{"compound": "reaction [Pb(H2O)6]²⁺ + NO3⁻ ⇌ [Pb(NO3)(H2O)4]⁺ + 2 H2O in aqueous solution", "system": "ligand, in any protonation state: nitrate", "method": "ωB97M-V/SMD//B3LYP-D4 with 12 explicit outer waters", "remark": "this method missed its lab check; the method's mean absolute error on like measurements is 1.8 log units", "log10 of the complex formation constant at 25 °C": 0.7, "ΔG° of reaction at 25 °C [kJ/mol]": -3.8}